DFT results

Q: What does r2SCAN give for RbBa2Zr2N4F (I4/mmm)?
A: The heat of formation is -1.8 eV atom⁻¹.

Task: estimate the r2SCAN result for SrC6F (P63/mmc, #194).
Answer: heat of formation -0.8 eV atom⁻¹

Q: What does optB86b-vdW give for Nb3WTe7Se (R3m, #160)?
A: The heat of formation is -0.4 eV atom⁻¹.

Q: What does r²SCANh give for Be3P2 (Cmmm)?
A: The heat of formation is -0.3 eV atom⁻¹.

Task: estimate the HSE06 result for SrLaNb2O3N3 (Pmc21, #26).
Answer: heat of formation -2.2 eV atom⁻¹

Task: estimate the r²SCAN+rVV10 result for BaMgSnBi (I4/mmm, #139).
Answer: heat of formation -0.7 eV atom⁻¹

Q: What does r²SCAN+rVV10 give for LiCaTiWO6 (R3, #146)?
A: The heat of formation is -2.9 eV atom⁻¹.

Q: What does r2SCAN give for BaPTe3 (P21/c, #14)?
A: The heat of formation is -0.9 eV atom⁻¹.

Q: What does r²SCAN+rVV10 give for Zn9Ga4Te11 (Pm, #6)?
A: The heat of formation is -0.4 eV atom⁻¹.

Q: What does r²SCAN+rVV10 give for Th(TeO3)2 (P21/c)?
A: The heat of formation is -2.1 eV atom⁻¹.

Q: What does r²SCAN+rVV10 give for Mg4TeSe3 (R3m, #160)?
A: The heat of formation is -1.3 eV atom⁻¹.

Q: What does r2SCAN give for MoRe3B4 (P-6m2, #187)?
A: The heat of formation is -0.3 eV atom⁻¹.

Task: estimate the r²SCAN+rVV10 result for Be2SiS4 (P21, #4).
Answer: heat of formation -1.0 eV atom⁻¹

Task: estimate the r2SCAN result for Li3NiIr5Zn (P1, #1).
Answer: heat of formation -0.2 eV atom⁻¹

Q: What does r2SCAN give for PbCu2SiTe4 (I-42m, #121)?
A: The heat of formation is -0.1 eV atom⁻¹.

Q: What does r2SCAN give for Na2Mg2Zn15 (R-3m, #166)?
A: The heat of formation is -0.1 eV atom⁻¹.

Q: What does r²SCAN+rVV10 give for CsInBiSb3 (Pnma)?
A: The heat of formation is -0.3 eV atom⁻¹.

Q: What does r²SCAN+rVV10 give for Rb2CdGeS4 (Pca21, #29)?
A: The heat of formation is -1.0 eV atom⁻¹.

Q: What does r2SCAN give for V2Co3Sn2 (P-4m2, #115)?
A: The heat of formation is 0.0 eV atom⁻¹.

Q: What does r2SCAN give for RuBeSi (I4mm, #107)?
A: The heat of formation is -0.6 eV atom⁻¹.

Q: What does r²SCAN+rVV10 give for Pd3Te4 (R-3m)?
A: The heat of formation is -0.3 eV atom⁻¹.

Task: estimate the PBEsol result for Ti2NbAlC2 (P63/mmc, #194).
Answer: heat of formation -0.8 eV atom⁻¹

Q: What does r2SCAN give for ScTi7O12 (Pca21)?
A: The heat of formation is -3.2 eV atom⁻¹.

Q: What does r2SCAN give for Pt3B2 (R-3c)?
A: The heat of formation is -0.2 eV atom⁻¹.

Task: estimate the r2SCAN result for YGaAl2 (P4/mmm, #123).
Answer: heat of formation -0.5 eV atom⁻¹

Q: What does r2SCAN give for RbBa2GeO4F (I4/mcm, #140)?
A: The heat of formation is -2.7 eV atom⁻¹.

Q: What does r2SCAN give for Hf2V2WO12 (Pbcn, #60)?
A: The heat of formation is -2.9 eV atom⁻¹.

Q: What does r²SCAN+rVV10 give for BaLaThCu3Sb4 (R3m, #160)?
A: The heat of formation is -0.8 eV atom⁻¹.

Q: What does r2SCAN give for In2Ti5N4 (P-3m1)?
A: The heat of formation is -1.4 eV atom⁻¹.

Task: estimate the PBEsol result for Pt6InSn (P4/mmm).
Answer: heat of formation -0.4 eV atom⁻¹

Q: What does MS2 give for YPtCu (Pnma, #62)?
A: The heat of formation is -0.8 eV atom⁻¹.

Task: estimate the HSE06+D3 result for MgGe4Te2 (R-3m, #166).
Answer: heat of formation -0.2 eV atom⁻¹